{"compound": "BaAg", "system": "thin film exposing the (010) face, about 10 Å thick, with Cd for the outermost Ag", "method": "optB88-vdW", "E_vac − E_F [eV]": 1.75}
{"compound": "Ag3SiTe4", "space_group": "Pmn21", "method": "r2SCAN", "volume [A^3/atom]": 30.4}